DFT results

When the (201) surface of YTa2N4 (Pnma) is calculated with r²SCAN, the surface formation energy is 1.79 J/m2.